Calculations on the (110) surface of Mg2Pd3Zn (P4/mmm) (8.4 Å film) with hybrid DFT (HSE06) yield a theoretical band gap of 0.00 eV. Calculations on the (010) surface of MgLa2PtO6 (P21/c) (11.3 Å film) with hybrid DFT (HSE06) yield a theoretical band gap of 2.04 eV. With optPBE-vdW, we obtain for Zr4Zn3Al (P4/mmm) a theoretical band gap of 0.00 eV. With hybrid DFT (HSE06), we obtain for TiZr3Lu4O14 (R-3m) a theoretical band gap of 4.02 eV. With r2SCAN+SOC, we obtain for a (010) slab of Al5Zn2Sr (Immm) (t_film = 11.0 Å) a theoretical band gap of 0.00 eV. With DFT (r2SCAN), we obtain for Fe2TiTa5 (P-4m2) a theoretical band gap of 0.00 eV. Calculations on a (100) slab of PtFe2Mn (I4/mmm) (t_film = 5.4 Å) with DFT (PBEsol) (remark: not the ground state) yield a theoretical band gap of 0.00 eV. Calculations on the (110) surface of PtNi2CuAl4 (P4mm) (6.2 Å film) with hybrid DFT (HSE06) yield a theoretical band gap of 0.00 eV. Calculations on Rh2FeHf3 (P4/mmm) with DFT (r2SCAN) yield a theoretical band gap of 0.00 eV. With DFT-LDA, we obtain for the (111) surface of Ca8Rh (Fm-3m) (19.1 Å film) a theoretical band gap of 0.00 eV. With DFT (PBEsol), we obtain for a (10-10) slab of AgF (P63/mmc) (t_film = 10.6 Å) a theoretical band gap of 0.00 eV. Measurements on bulk AgF (Fm-3m) find a band gap of 2.8 eV. Calculations on a (001) slab of AuNb4 (C2/m) (t_film = 10.8 Å) with DFT-LDA yield a theoretical band gap of 0.00 eV. Calculations on B1 MgSe with hybrid DFT (HSE06) yield a theoretical band gap of 2.67 eV. Experiment gives MgSe (zincblende, F-43m) a band gap of 4.0 eV. With HISS+SOC, we obtain for a (110) slab of La2AsSb (P4/mmm) (t_film = 9.4 Å) (remark: doubtful: the gap is so narrow that the bands may be crossed or inverted) a theoretical band gap of 0.06 eV. With TASK, we obtain for a (101) slab of Sn3YLa4 (I4/mcm) (t_film = 11.1 Å) a theoretical band gap of 0.00 eV. With HSEsol, we obtain for the (010) surface of Ga3NP2 (Imm2) (5.5 Å film) a theoretical band gap of 1.32 eV.